First-principles data

Compound	Space group	System	Theory	Remark	Result
As dangling bond (backed by one Al, one Ga and one In) with O in place of the As near the interface of Al2O3 on As-terminated In0.5Ga0.5As(001)	-	0.8 Å into the In0.5Ga0.5As from interface 2, the lower As-terminated (001) face of In0.5Ga0.5As against Al2O3	HSE06	one site in one model	total spin magnetic moment (q = -2) 0.00 μB; nearest-neighbor distance of the O atom, to Al, charge state -2 1.718 Å; intrinsic atomic orbital (IAO) partial charge of O in charge state -2 -0.87 e
Al + Xe system (two neutral atoms in free space)	-	lowest electronic state found, relative to the separate atoms	scalar-relativistic MP2	not checked against measurements	interatomic potential energy U(r) at r = 2 Å 4.824 eV; interatomic potential energy U(r) at r = 2.2 Å 2.545 eV; interatomic potential energy U(r) at r = 2.4 Å 1.355 eV; interatomic potential energy U(r) at r = 2.6 Å 0.713 eV; interatomic potential energy U(r) at r = 2.8 Å 0.358 eV; interatomic potential energy U(r) at r = 3 Å 0.160 eV
bare Ru(0001)	-	reaction C4H9S* → C4H9* + S* at a full inhibitor layer of butanethiol (bound by BuSH → C4H9S* + ½ H2; 5.7 per nm²), 1.57 nm² cell	r2SCAN+rVV10	this method missed its lab check on layers' densities and losses; the products may lie far above their lowest places	E$_{rxn}$, adsorbed final state 0.30 eV
vitreous TiO$_{2}$	-	one H2 molecule, at one cell's lowest site, centred 2.33 Å from the nearest atom of the undisturbed glass, closest contact H to O 2.35 Å	rev-vdW-DF2 on r2SCAN+rVV10 geometries	not checked against measurements; a learned potential made the glass	solution energy E$_{sol}$ (gas-phase reference, negative = bound) 0.25 eV
dissociation step *CNH$_{2}$ → *NH$_{2}$ + *C on the (0001) facet of Co	-	-	RPBE//rev-vdW-DF2	-	E$_{TS}$ − E$_{IS}$, with the adsorbed reactant as initial state 1.82 eV
Cu2O(100) with 5.6 bridging OH per nm² (a model of copper's native oxide)	-	reaction OH* + BuPO3H2 → O2P(OH)Bu* + H2O (BuPO3H2 = butylphosphonic acid), 1.43 nm² cell	rev-vdW-DF2//r2SCAN+rVV10	r2SCAN+rVV10 missed its lab check on barriers	energy barrier with respect to the adsorbed state 0.49 eV; apparent barrier (transition state vs. separated reactants) -0.89 eV
step in which adsorbed CH$_{3}$CHCH$_{2}$ and adsorbed O react to give adsorbed CH$_{2}$CHCH$_{2}$ and adsorbed OH on Cu(111)	-	-	harmonic transition-state theory on RPBE//rev-vdW-DF2	-	base-10 logarithm of the per-site reverse rate constant in s⁻¹ at 300 °C and unit coverages 9.3
amorphous HfO$_{2}$ surface bearing 6.7 OH groups per nm²	-	reaction CH3O3S* + H* → MeSO3H at a full inhibitor layer of methanesulfonic acid (bound by MeSO3H + OH* → CH3SO3* + H2O; 4.2 per nm²), 1.19 nm² cell	transition-state theory on HSE06-D3(BJ)//r2SCAN+rVV10	r2SCAN+rVV10 missed its lab check on layers' densities and losses; a higher saddle may lie on the way; one patch of a glass that a learned potential made; the loss may only thin the layer	base-10 logarithm of the per-site net rate in s⁻¹ at 150 °C, assuming no competing reactions -8.6; base-10 logarithm of the per-site net rate in s⁻¹ at 250 °C, assuming no competing reactions -3.4; base-10 logarithm of the per-site net rate in s⁻¹ at 350 °C, assuming no competing reactions 0.1; base-10 logarithm of the per-site net rate in s⁻¹ at 450 °C, assuming no competing reactions 2.7
π-phase Al$_{9}$FeMg$_{3}$Si$_{5}$	-	r2SCAN structure	HSE06	-	ballistic conductance per unit area across the (0001) plane 0.222 ×10¹⁵ S/m²; ballistic conductance per unit area across the (10$\bar{1}$0) plane 0.237 ×10¹⁵ S/m²; ballistic conductance per unit area across the (11$\bar{2}$0) plane 0.242 ×10¹⁵ S/m²; ballistic conductance per unit area across the (10$\bar{1}$1) plane 0.239 ×10¹⁵ S/m²
β-Ga2O3	C2/m	interstitial Pt, in the lowest form on its migration path	PBEsol	a rival form or path lies close; not checked against measurements	lowest diagonal component of the elastic dipole tensor in its principal axes, for charge state +2 and a Fermi level at the valence band edge (positive if it swells the crystal) 9.4 eV; intermediate principal value of the elastic dipole tensor (positive = expansive) for charge state +2, Fermi level at the VBM 21.3 eV; maximum principal elastic dipole, charge +2, E$_{F}$ − E$_{VBM}$ = 0 (positive for expansion) 28.6 eV
clean Ir(111)	-	In atom (in C2H6In; bonded to 2 C, and to 3 Ir of the surface) of the adsorbed product of the step InMe3 → InMe2* + Me*, coverage 0.98 per nm²	r2SCAN+rVV10	the product may have lower forms	bond distance R(In–C) 2.18 Å; distance from In to the nearest surface Ir atom 2.81 Å; In-Ir bond length to surface (max) 2.90 Å; vertical distance above the highest heavy atom of the adsorbate-free surface 2.4 Å
wurtzite ZnO	P63mc	K on Zn's site	r2SCAN	-	N$_{unpaired}$ (q = 0) 1; N$_{unpaired}$ (q = -1) 0.0
HfF$_{4}$ (100)	-	reaction Hf* + 4 F* + 2 HI(g) → Hf vacancy + HfF2I2(g) + 2 HF(g) at a top Hf atom (originally bonded to 6 F), 1.52 nm² cell	rev-vdW-DF2//r2SCAN+rVV10	r2SCAN+rVV10 missed its lab check on which materials etch	energy of the overall reaction per atom removed 3.42 eV
carbon (C)	Fd$\bar{3}$m, cubic	native carbon interstitial, charge -1, spin 1/2, about C2v symmetry, nucleus: C with 4 C at 1.49 to 1.56 Å, 2.21 Å from the atom with the most spin, mean of 4 alike	r2SCAN on HSE06 geometries	-	N↑ − N↓ in the atom's Voronoi cell 0.030 electrons
the reaction 5 TaF5(g) + 25/4 N2H4(g) → Ta5N6(s) + 13/4 N2(g) + 25 HF(g)	-	-	RPBE//rev-vdW-DF2	this method missed its lab check, putting depositions too far uphill	reaction energy without zero-point or thermal corrections 13.52 eV; Gibbs free energy of reaction at 200 °C and 1 bar partial pressure of each gas 1.98 eV; Gibbs free energy of reaction at 300 °C and 1 bar partial pressure of each gas -0.13 eV; Gibbs free energy of reaction at 400 °C and 1 bar partial pressure of each gas -2.26 eV
gaseous TaHF⁻	-	triplet, anion of: fluorohydridotantalum	PBE0-D3(BJ)//ωB97X-D3(BJ)	the singlet is spin-contaminated, so the true gap is probably about twice this	ΔE(triplet → singlet) excluding zero-point energy 0.24 eV
amorphous Al$_{2}$O$_{3}$ surface bearing 7.2 OH groups per nm²	-	reaction OctSH → C8H17S* + H* (by S-H scission; OctSH = 1-octanethiol), 2.22 nm² cell, gas at 10 Pa	transition-state theory on rev-vdW-DF2//r2SCAN+rVV10	this method missed its lab check on sticking probabilities; one patch of a glass that a learned potential made; the product can fall back, so it assumes a further step that takes 1 s; the slab has a lower form; with estimated vibrations	base-10 logarithm of the per-site net rate in s⁻¹ at 150 °C, assuming no competing reactions -9.6; base-10 logarithm of the per-site net rate in s⁻¹ at 250 °C, assuming no competing reactions -10.9; base-10 logarithm of the per-site net rate in s⁻¹ at 350 °C, assuming no competing reactions -11.8; base-10 logarithm of the per-site net rate in s⁻¹ at 450 °C, assuming no competing reactions -12.4
WF$_{6}$ adsorbed on hydroxylated rutile SnO$_{2}$(110), with 4.7 terminal OH and 4.7 bridging OH per nm²	-	coverage 0.78 per nm², intact	r2SCAN+rVV10	-	shortest interfacial W-O bond, adsorbate W to substrate O 2.05 Å; min. d(H···F), H-bond with surface O-H as the donor 1.75 Å; largest adsorption-induced change in W-F bond length 0.107 Å
Ge + Ru system (two neutral atoms in free space)	-	lowest electronic state found, the interaction energy over the bare nuclei's repulsion	scalar-relativistic r2SCAN	not checked against measurements	Coulomb screening function at an internuclear distance of 0.7 Å 0.0220; Coulomb screening function at an internuclear distance of 0.8 Å 0.0152; Coulomb screening function at an internuclear distance of 0.9 Å 0.0107; Coulomb screening function at an internuclear distance of 1 Å 0.00751; Coulomb screening function at an internuclear distance of 1.1 Å 0.00520; Coulomb screening function at an internuclear distance of 1.2 Å 0.00352
interstitial H in amorphous In-Ga-O with an In/Ga atomic ratio of 2/1	-	mean over sites	HISS + transition-state theory with r2SCAN prefactors	a learned potential made the glass; not checked against measurements; in r2SCAN it would probably ionise first at some sites	log₁₀ Γ (Γ in s⁻¹), minimum-barrier H hop between metal sites, charge -1, T = 100 °C 1.9; log₁₀ Γ (Γ in s⁻¹), minimum-barrier H hop between metal sites, charge -1, T = 250 °C 5.1; log₁₀ Γ (Γ in s⁻¹), minimum-barrier H hop between metal sites, charge -1, T = 400 °C 6.9
the gas-phase ion-pair formation e⁻ + Si(allyl)Cl3 → Si(allyl)Cl2⁺ + Cl⁻ + e⁻	-	-	B2GP-PLYP-D3(BJ)//ωB97X-D3(BJ)	not checked against measurements	0 K thermochemical limit for the reaction 8.21 eV
4H-SiC(0001), with one H on each top Si atom, after adsorbing 3.1 HF per nm²	-	0.98 nm² cell	HSE06//r2SCAN+rVV10	a rebuilt layer, which a real surface needn't reach; on the hexagonally stacked one of this polytype's two terraces; r2SCAN+rVV10 missed its lab check on level shifts	valence band edge of the top half of the slab, referenced to the vacuum level -6.60 eV; CBM of the slab's upper half vs. vacuum -3.32 eV
a 6-atom Sn cluster on bare β-Mo2N(001)	-	unreacted with the surface	RPBE	the same calculation in r2SCAN+rVV10 missed its lab check	energy of the heaped or upright form less the flat-lying form 0.09 eV
surface decomposition of SiH$_{4}$* to SiH$_{3}$* + H* on the Si termination of TaSi$_{2}$(10$\bar{1}$2)	-	-	r2SCAN+rVV10//rev-vdW-DF2	not checked against measurements	reaction energy with each species adsorbed separately -0.53 eV
CaNiGe$_{2}$ (calcium nickel germanide)	Cmcm, orthorhombic	r2SCAN structure, axes c < a < b	r2SCAN+SOC	-	mean Fermi velocity v$_{F}$ 6.55 ×10⁵ m/s
gas-phase reaction AlMe2Cl + HF → AlMe2F + HCl	-	-	transition-state theory on r2SCAN-D4//PBE0-D3(BJ)	not checked against measurements; the saddle lies below the separated products; the reactants first form a complex; the barrier from the reactants' complex may be much higher	log10 of the pseudo-first-order rate constant in s⁻¹ at 100 Pa of co-reactant and 400 °C 6.5
tantalum(V) nitride (Ta$_{3}$N$_{5}$)	Cmcm, orthorhombic	copper in an interstitial position	HSE06	a lower state may be missing; this method missed its lab check on levels	ZPL (e⁻ capture at q = +2) 1.71 eV; lattice relaxation energy for electron capture by the +2 charge state 0.59 eV; ⟨ħω⟩ (e⁻ capture, initial q = +2) 62 meV; lower bound on the Huang–Rhys factor S for electron capture in charge state +2 9.4; configuration-coordinate crossing-point barrier for electron capture by the +2 charge state 0.54 eV; photoluminescence peak energy for radiative recombination of a conduction-band electron with the defect in charge state +2 1.12 eV
gas-phase reaction B(OtBu)3 → B(OH)(OtBu)2 + Me2C=CH2	-	-	transition-state theory on r2SCAN-D4//PBE0-D3(BJ)	not checked against measurements	log10 k$_{uni}$ (s⁻¹) in the high-pressure limit at 200 °C -9.3; log10 k$_{uni}$ (s⁻¹) in the high-pressure limit at 300 °C -5.1; log10 k$_{uni}$ (s⁻¹) in the high-pressure limit at 400 °C -2.1
Cu_Ti substitutional defect in amorphous TiSi	-	mean over sites	r2SCAN	a learned potential made the glass	Bader effective charge of Cu, positive for electron loss -0.24 e; Cu Bader volume 14.3 Å3; magnetic moment on Cu 0.0 μB; first-neighbour distance of the Cu atom 2.42 Å
Ni3Sn	P63/mmc	r2SCAN structure	HSE06	-	ρ₀λ product along a (constant mean free path approximation) 18.1 ×10⁻¹⁶ Ω m²; c-axis ρ₀λ figure of merit in the constant-mean-free-path approximation 7.41 ×10⁻¹⁶ Ω m²; ratio λ/⟨σ⟩ of mean free path to direction-averaged conductivity (constant λ) 12.2 ×10⁻¹⁶ Ω m²
ordered Hf$_{0.5}$Zr$_{0.5}$O$_{2}$	Cmmm, orthorhombic	hafnium-site titanium	HSE06	this method missed its lab check on levels	emission FWHM at room temperature for hole capture in charge state -1 0.74 eV
the gas-phase dissociative electron attachment e⁻ + ZnEt2(NH3) → ZnEt(NH3)⁻ (as loosely held pieces) + C2H5	-	-	PBE0-D3(BJ)//ωB97X-D3(BJ)	not checked against measurements	0 K thermochemical limit for the reaction 2.05 eV